DFT results

Within r2SCAN, Mn4Pd7Au (P-1, No. 2) is found to have a volume of 15.1 Å³/atom. Within HSE06, Ce2SnH2 (I4/mmm) is found to have a calculated band-gap energy of 0.00 eV. Y2NiB10 (Pbam, No. 55) was studied in r2SCAN, where its R at λ = 450 nm equals 35 %, its R at λ = 550 nm equals 40 %, its R at λ = 633 nm equals 42 % and its R at λ = 650 nm equals 42 %. C10H6F4I2N2S (P-1, No. 2) was studied in r²SCAN+rVV10, where its principal EFG component Vzz at the S site equals 21.9 ×10²¹ V/m², its asymmetry parameter of the electric field gradient at S equals 0.36, its magnitude of e²qQ/h at the S site equals 36.7 MHz and its highest S NQR frequency equals 18.8 MHz. Sc2Ni5GaB2 (P4/mbm) was studied in r2SCAN, where its scandium 3d occupation number per atom equals 1.9, its EF-referenced center of mass of the occupied Sc 3d partial DOS equals -2.89 eV, its nickel 3d occupation number per atom equals 8.8, its EF-referenced center of mass of the occupied Ni 3d partial DOS equals -2.68 eV, its gallium 4s occupation number per atom equals 1.2 and its EF-referenced center of mass of the occupied Ga 4s partial DOS equals -7.33 eV. TbNb6Sn6 (P6/mmm, No. 191) was studied in r2SCAN, where its Fermi-level DOS including spin-orbit effects equals 0.17 per eV per atom. Nb2Ga3Ge (C2/m, No. 12) was studied in r2SCAN, where its ΔEf equals -0.29 eV/atom. Within r²SCAN shifted to the HSE06 gap, Sr2HgIrO6 (R-3, No. 148) is found to have a RI (long-wavelength limit) of 2.61, an electronic contribution to the dielectric constant of 6.79, a real part of the complex refractive index at 589 nm of 3.49, a long-wavelength birefringence of 0.070, a Δn(589 nm) of 0.500 and a lowest photon energy with direct absorption coefficient α_dir ≥ 1 μm⁻¹ of 1.94 eV. Within r²SCAN+rVV10, Rb3Al2As3 (P2_1/m, No. 11) is found to have an effective electron mass in the b direction of 0.27 m_e, an effective electron mass at 8° to the c direction of 0.29 m_e and an electron mass in a direction 8° away from the perpendicular to the b–c plane of 0.58 m_e. Within r²SCAN+U, KNi(SeO4)2 (P-1, No. 2) is found to have a conduction-band effective mass of 27.00 m_e. Within r²SCAN+U, Li2VCl4 (Cmmm, No. 65) is found to have a conduction-band effective mass of 2.80 m_e. Within r2SCAN, SmY3V4O16 (C222, No. 21) is found to have a volume of 13.5 Å³/atom.